Si0.5Ge0.5(100)-(2×1), with one Cl on each dimer atom, O atom (bonded to 2 Si of the surface; one of 2 alike) of reacted O2 (split into 2 × O (on Si)), coverage 0.82 per nm² / r2SCAN on r2SCAN+rVV10 geometries (remark: one random arrangement of the alloy; other products may be lower) / Bader charge on O in the ground state: -1.63 e / QTAIM charge of O in the presence of the core hole, including the hole's charge: -0.96 e / gain in QTAIM electron population of the adsorbate due to the core hole (exaggerates the charge transfer): 0.33 / peak-to-peak variation of the initial-state oxygen 1s shift among like atoms: 0.06 eV
pristine (-111) facet of m-ZrO<sub>2</sub>, O atom (bonded to C, and to Zr of the surface; O-C 1.27 Å, O-surface Zr 2.20 Å) of intact adsorbed W(CO)6, adsorbed at an areal density of 0.75/nm² / r2SCAN on r2SCAN+rVV10 geometries / Bader charge on O in the ground state: -1.23 e / QTAIM charge of O in the presence of the core hole, including the hole's charge: -0.74 e / gain in QTAIM electron population of the adsorbate due to the core hole (exaggerates the charge transfer): 0.27
α-cristobalite SiO<sub>2</sub>(101) containing 4.9 Si–H bonds per nm², O atom (in C5H9O2; bonded to C, and to Si of the surface; accepting an H bond from O) of reacted acetylacetone (enol) (turned into C5H9O2 (with H from the slab, on Si)), adsorbed at an areal density of 0.61/nm² / r2SCAN on r2SCAN+rVV10 geometries (remark: other products may be lower) / Bader charge on O in the ground state: -1.39 e / QTAIM charge of O in the presence of the core hole, including the hole's charge: -0.80 e / gain in QTAIM electron population of the adsorbate due to the core hole (exaggerates the charge transfer): 0.15
hydroxylated β-Ga<sub>2</sub>O<sub>3</sub>(010) surface with 5.8 terminal and 5.8 bridging OH groups per nm², surface O atom (bonded to H and Ga, and to Zn of the adsorbate; level with the adsorbate-free surface's top heavy atom; one of 2 alike) beside the adsorbed product of the step O-ZnEt* + H2O → O-Zn(OH)* + C2H6 (earlier: ZnEt2 binds at O-H and loses Et as C2H6), adsorbed at an areal density of 0.73/nm² / r2SCAN on r2SCAN+rVV10 geometries (remark: the product may have lower forms) / Bader charge on O in the ground state: -1.26 e / QTAIM charge of O in the presence of the core hole, including the hole's charge: -0.81 e / peak-to-peak variation of the initial-state oxygen 1s shift among like atoms: 0.29 eV